Calculated properties

Ruddlesden-Popper Sr2ZrO4 in I4/mmm, #139 / r2SCAN+rVV10 / density 5.11 g/cm³ / energy above competing phases 39 meV/atom / cohesive energy 6.48 eV/atom
KPt2 in Fd-3m / DFT (PBE) / density 11.89 g/cm³ / energy above competing phases -186 meV/atom / cohesive energy 4.17 eV/atom / states at Fermi level 0.41 per eV per atom
CuAu3 in Pm-3m / r2SCAN meta-GGA / density 16.85 g/cm³ / energy above competing phases 15 meV/atom / cohesive energy 3.53 eV/atom / states at Fermi level 0.25 per eV per atom
orthorhombic VIrGe in Pnma, #62 / r2SCAN meta-GGA / density 11.72 g/cm³ / energy above competing phases 87 meV/atom / cohesive energy 5.70 eV/atom / states at Fermi level 0.09 per eV per atom
orthorhombic K2SiAs2 in Ibam, #72 / r2SCAN meta-GGA / density 2.87 g/cm³ / cohesive energy 3.01 eV/atom
tetragonal BaIr2Si2 in I4/mmm, #139 / r2SCAN meta-GGA / density 9.35 g/cm³ / energy above competing phases 57 meV/atom / cohesive energy 6.03 eV/atom / states at Fermi level 0.20 per eV per atom
monoclinic LaIO4 in Cc, #9 / r2SCAN+rVV10 / density 5.97 g/cm³ / energy above competing phases 49 meV/atom / cohesive energy 4.73 eV/atom
LiTl2YCl6 in Fm-3m / r2SCAN+rVV10 / density 4.54 g/cm³ / energy above competing phases 29 meV/atom / cohesive energy 3.86 eV/atom [observed: LiTl2YCl6 (phase not stated): density 4.58 g/cm³ (single crystal, 1% Ce-doped)]
hexagonal TmHg2 in P6/mmm, #191 / r2SCAN meta-GGA / density 13.74 g/cm³ / energy above competing phases 23 meV/atom / states at Fermi level 0.53 per eV per atom
orthorhombic scandium monocarbide (ScC) in Immm, #71 / r2SCAN meta-GGA / density 3.63 g/cm³ / cohesive energy 6.35 eV/atom / states at Fermi level 0.429 per eV per atom [observed: ScC (Fm-3m): density 3.59 g/cm³]
monoclinic K2PtO3 in C2/m, #12 / r2SCAN meta-GGA / density 6.31 g/cm³ / energy above competing phases 115 meV/atom / cohesive energy 3.77 eV/atom
monoclinic KAuTe2 in C2/m, #12 / r2SCAN+rVV10 / density 5.65 g/cm³ / cohesive energy 2.97 eV/atom / states at Fermi level 0.147 per eV per atom
monoclinic CsKCdPb in P21/m, #11 / r2SCAN+rVV10 / density 4.91 g/cm³ / cohesive energy 1.79 eV/atom
orthorhombic aluminium triiodide (AlI3) in Pnma, #62 / r2SCAN+rVV10 / density 4.14 g/cm³ / energy above competing phases 20 meV/atom / cohesive energy 2.74 eV/atom [observed: AlI3 (P21/c): density 3.89 g/cm³ (298 K), cohesive energy 2.46 eV per atom (heats of formation)]
monoclinic LiLaTi2O6 in C2/m, #12 / r2SCAN meta-GGA / density 4.32 g/cm³ / energy above competing phases 71 meV/atom / cohesive energy 6.49 eV/atom
tetragonal Cu5WPS8 in P-4m2, #115 / r2SCAN meta-GGA / density 4.61 g/cm³ / energy above competing phases 10 meV/atom / cohesive energy 4.08 eV/atom